Computed values

1. amorphous Ta82Ba12Ti6 oxide: r²SCAN with HSE06's shift (remark: a learned potential made the glass) calculated optical band gap E_g from the Tauc plot 4.669 eV, refractive index (633 nm) 2.056
2. amorphous HfO₂-Al₂O₃-SiO₂ (molar ratio 56.3:19.8:24): r²SCAN with HSE06's shift (remark: a learned potential made the glass) calculated optical band gap E_g from the Tauc plot 5.814 eV, refractive index (633 nm) 1.869
3. amorphous Se₅₃Ge₃₉S₈: r²SCAN with HSE06's shift (remark: a learned potential made the glass; this method failed a lab check: Tauc gap, between like materials) calculated optical band gap E_g from the Tauc plot 1.458 eV
4. amorphous Al₂O₃-B₂O₃-SiO₂-ZrO₂ (molar ratio 40.6:15.6:25:18.8): r²SCAN with HSE06's shift (remark: a learned potential made the glass) calculated optical band gap E_g from the Tauc plot 5.622 eV, refractive index (633 nm) 1.683
5. amorphous Se₇₈Ge₈As₇S₇: r²SCAN with HSE06's shift (remark: a learned potential made the glass; this method failed a lab check: Tauc gap, between like materials) calculated optical band gap E_g from the Tauc plot 1.545 eV
6. amorphous HfO₂-La₂O₃ (molar ratio 91.3:8.7): r²SCAN with HSE06's shift (remark: a learned potential made the glass) calculated optical band gap E_g from the Tauc plot 5.474 eV, refractive index (633 nm) 2.082
7. amorphous Zn45In39W16 oxide: r²SCAN with HSE06's shift (remark: a learned potential made the glass) calculated optical band gap E_g from the Tauc plot 3.042 eV, refractive index (633 nm) 2.072
8. amorphous Hf88Y12 oxide: r²SCAN with HSE06's shift (remark: a learned potential made the glass) calculated optical band gap E_g from the Tauc plot 5.467 eV, refractive index (633 nm) 2.082